Relaxed structures from a DFT study of an ordered monolayer of the silanetriol C12H28O3Si (O-H* + R-Si(OH)3 → O-Si(OH)2R* + H2O, R = dodecyl) on hydroxylated α-Al2O3(1-102), with 4.1 terminal OH and 4.1 bridging OH per nm²; 4.11 molecules per nm², 1 per cell

They can include metastable forms, forms that only their symmetry keeps from distorting, and reference structures, such as a clean host or a free molecule. Many lattices were held, and may come from another functional. Learned potentials proposed many of the starting structures, and made any amorphous part.

A slab (12 Al, 12 C, 30 H, 22 O and 1 Si atoms), relaxed in rev-vdW-DF2 with the first 13 atoms held:
77
Lattice="4.1846 -2.2544 0 2.4292 4.5089 0 0 0 54" pbc="T T F"
H 5.125 2.852 1
O 5 2.261 1.743
H 2.016 3.564 2.363
O 2.405 2.909 3.026
O 1.938 0.255 3.115
Al 4.296 2.907 3.254
Al 1.013 1.689 3.575
O 3.639 -1.358 4.113
O 4.387 1.123 4.067
Al 2.868 0.289 4.807
Al 2.01 3.721 4.877
O 1.82 1.793 5.235
O 3.807 3.576 5.219
O 3.475 -0.104 6.555
O 5.495 1.718 6.575
Al 5.286 -0.198 6.942
Al 4.406 3.181 6.918
O 1.23 0.346 7.66
O 2.913 2.346 7.666
Al 3.034 0.641 8.386
Al 2.168 4.016 8.387
O 2.835 -1.286 8.729
O 4.85 0.538 8.736
O 2.355 0.893 10.114
O 2.749 3.583 10.103
Al 2.144 -1.02 10.425
Al 1.279 2.363 10.446
O 3.978 -0.715 11.19
O 4.71 1.792 11.218
Al 3.259 0.91 11.998
Al 6.456 2.093 11.993
O 1.705 -0.301 12.21
O 2.172 2.424 12.26
H 1.974 -0.919 12.941
H 1.787 2.321 13.216
O 3.616 -1.923 13.637
O 3.602 0.705 13.739
Si 4.043 -0.648 14.565
H 2.267 1.219 14.585
O 1.497 1.845 14.705
H 2.106 -0.908 15.99
C 3.188 -0.799 16.209
H 6.145 1.601 16.359
H 3.293 0.129 16.803
C 6.082 2.487 17.02
H 0.49 0.411 17.404
H 4.129 1.98 17.787
C 5.148 2.158 18.185
H 1.549 2.334 18.309
H 5.059 3.037 18.854
C 5.597 0.942 18.993
H 2.409 3.391 19.435
H 3.63 0.331 19.648
C 4.617 0.553 20.098
H 1.094 0.753 20.243
H 4.451 1.418 20.771
C 0.897 1.608 20.921
H 1.869 1.842 21.398
H 3.114 -1.318 21.514
C 4.082 -1.074 21.992
H 3.024 3.647 22.143
H 3.874 -0.22 22.666
C 0.375 -0.012 22.819
H 1.337 0.24 23.306
H 5.025 1.539 23.391
C 5.983 1.8 23.88
H 2.507 2.018 24.062
H 5.754 2.655 24.546
C 2.279 2.876 24.724
H 3.236 3.141 25.214
H 4.505 -0.086 25.288
C 5.452 0.193 25.786
H 2.026 0.418 26.037
H 5.211 1.062 26.426
C 1.757 1.291 26.655
H 2.655 1.578 27.225
H 0.988 0.967 27.374

A slab (12 Al, 12 C, 30 H, 22 O and 1 Si atoms), relaxed in rev-vdW-DF2 with the first 13 atoms held:
77
Lattice="4.1846 -2.2544 0 2.4292 4.5089 0 0 0 54" pbc="T T F"
H 5.125 2.852 1
O 5 2.261 1.743
H 2.016 3.564 2.363
O 2.405 2.909 3.026
O 1.938 0.255 3.115
Al 4.296 2.907 3.254
Al 1.013 1.689 3.575
O 3.639 -1.358 4.113
O 4.387 1.123 4.067
Al 2.868 0.289 4.807
Al 2.01 3.721 4.877
O 1.82 1.793 5.235
O 3.807 3.576 5.219
O 3.478 -0.103 6.555
O 5.491 1.715 6.578
Al 5.288 -0.198 6.945
Al 4.404 3.181 6.92
O 1.231 0.346 7.646
O 2.911 2.347 7.666
Al 3.033 0.638 8.375
Al 2.168 4.02 8.387
O 2.836 -1.283 8.726
O 4.846 0.533 8.757
O 2.342 0.882 10.096
O 2.758 3.64 10.08
Al 2.136 -1.011 10.416
Al 5.447 0.11 10.488
O 4.673 1.83 11.217
O 3.921 -0.708 11.289
Al 3.164 1.006 11.901
Al 6.431 2.018 11.997
O 2.115 2.438 12.144
O 1.685 -0.227 12.306
H 1.968 -0.87 12.996
O 3.603 1.047 13.783
O 5.983 2.315 13.788
H 2.755 1.432 14.228
H 0.739 1.284 14.485
Si 5.056 1.273 14.625
O 1.403 1.941 14.838
H 3.505 3.688 15.813
H 2.768 -0.506 16.168
C 4.658 1.905 16.331
C 4.331 3.397 16.489
H 3.809 1.299 16.699
H 5.502 1.636 16.993
H 4.615 -1.197 17.502
C 1.526 -0.768 17.933
H 2.104 1.317 17.97
C 1.213 0.704 18.198
H 3.079 3.131 18.224
H 2.344 -1.094 18.604
H 3.951 0.579 19.278
C 0.777 0.947 19.643
H 4.048 -1.897 19.847
H 5.617 0.742 19.839
C 4.691 0.157 19.986
H 1.548 0.549 20.331
H 3.272 2.283 21.103
C 4.191 0.343 21.419
H 3.246 -0.216 21.548
H 4.923 2.35 21.729
C 3.968 1.801 21.818
H 4.912 -0.12 22.121
H 2.59 3.935 22.979
C 3.428 1.953 23.241
H 2.455 1.433 23.319
H 1.806 -0.591 23.625
C 3.258 3.404 23.687
H 4.106 1.434 23.946
H 3.716 -1.185 24.861
C 2.703 3.541 25.105
H 1.714 3.053 25.155
C 4.337 -1.769 25.562
H 1.142 0.966 25.61
H 3.354 2.984 25.805
H 3.879 -1.693 26.561

A slab (12 Al, 12 C, 30 H, 22 O and 1 Si atoms), relaxed in rev-vdW-DF2 with the first 13 atoms held:
77
Lattice="4.1846 -2.2544 0 2.4292 4.5089 0 0 0 54" pbc="T T F"
H 5.125 2.852 1
O 5 2.261 1.743
H 2.016 3.564 2.363
O 2.405 2.909 3.026
O 1.938 0.255 3.115
Al 4.296 2.907 3.254
Al 1.013 1.689 3.575
O 3.639 -1.358 4.113
O 4.387 1.123 4.067
Al 2.868 0.289 4.807
Al 2.01 3.721 4.877
O 1.82 1.793 5.235
O 3.807 3.576 5.219
O 3.478 -0.103 6.554
O 5.492 1.715 6.577
Al 5.288 -0.2 6.945
Al 4.405 3.181 6.918
O 1.23 0.345 7.65
O 2.913 2.345 7.665
Al 3.038 0.638 8.376
Al 2.165 4.017 8.386
O 2.835 -1.283 8.723
O 4.851 0.531 8.753
O 2.342 0.885 10.101
O 2.756 3.625 10.084
Al 2.136 -1.014 10.41
Al 1.274 2.364 10.493
O 4.682 1.811 11.194
O 3.93 -0.712 11.251
Al 3.18 0.989 11.904
Al 6.43 2.035 11.979
O 2.163 2.44 12.203
O 1.676 -0.221 12.297
H 1.967 -0.909 12.951
O 3.797 0.703 13.74
O 5.756 2.533 13.651
H 3.723 -0.293 13.912
H 2.171 1.845 14.303
Si 5.102 1.409 14.653
O 1.819 2.356 15.062
H 3.866 2.958 16.13
C 4.565 2.121 16.276
H 3.814 0.087 16.639
H 5.476 2.549 16.733
C 3.981 1.022 17.204
H 2.983 1.323 17.562
H 1.763 2.963 18.05
H 0.576 0.809 18.276
C 4.895 0.701 18.392
C 4.597 -0.652 19.034
H 4.819 1.508 19.147
H 3.525 -0.712 19.307
H 2.342 1.411 19.996
H 3.658 3.656 20.03
C 1.273 1.297 20.259
C 1.037 -0.103 20.824
H 5.262 -0.202 21.047
H 2.397 4.291 21.09
H 2.969 -0.309 21.779
H 4.287 1.934 21.814
C 1.9 -0.424 22.044
C 4.092 2.684 22.606
H 1.707 0.327 22.836
H 3.022 2.57 22.867
H 4.914 0.214 23.62
H 6.021 2.479 23.566
C 4.951 2.368 23.829
C 4.709 0.972 24.402
H 4.757 3.123 24.616
H 3.638 0.859 24.654
H 2.441 3.024 25.384
H 1.302 0.746 25.452
C 5.555 0.665 25.639
C 1.109 1.526 26.208
H 5.353 1.427 26.414
H 4.243 -0.836 26.525
H 1.748 1.313 27.08

A slab (12 Al, 4 H and 20 O atoms), relaxed in rev-vdW-DF2 with the first 13 atoms held:
36
Lattice="4.1846 -2.2544 0 2.4292 4.5089 0 0 0 54" pbc="T T F"
H 5.125 2.852 1
O 5 2.261 1.743
H 2.016 3.564 2.363
O 2.405 2.909 3.026
O 1.938 0.255 3.115
Al 4.296 2.907 3.254
Al 1.013 1.689 3.575
O 3.639 -1.358 4.113
O 4.387 1.123 4.067
Al 2.868 0.289 4.807
Al 2.01 3.721 4.877
O 1.82 1.793 5.235
O 3.807 3.576 5.219
O 3.478 -0.105 6.556
O 5.492 1.716 6.577
Al 5.291 -0.197 6.946
Al 4.402 3.177 6.918
O 1.231 0.344 7.645
O 2.912 2.344 7.662
Al 3.036 0.633 8.363
Al 2.171 4.02 8.391
O 2.837 -1.283 8.732
O 4.848 0.54 8.754
O 2.324 0.895 10.075
O 2.764 3.617 10.085
Al 2.133 -1.034 10.428
Al 5.46 0.15 10.501
O 4.689 1.794 11.212
O 3.941 -0.694 11.26
Al 3.125 0.998 11.763
Al 6.459 2.044 12.097
O 2.197 2.44 12.224
O 1.736 -0.218 12.319
H 2.141 -0.885 12.995
O 5.73 2.7 13.614
H 5.59 2.111 14.372
